{"formula": "Hf₂ZrRh", "sg": "P4/mmm", "xc": "DFT-r2SCAN", "5d-projected local density of states at the Fermi level per eV per hafnium atom": 0.87, "4d-projected local density of states at the Fermi level per eV per zirconium atom": 0.64, "4d-projected local density of states at the Fermi level per eV per rhodium atom": 0.58}